Within r2SCAN, intermetallic KBaCu (P-3m1) is found to have a formation energy of -0.02 eV/atom.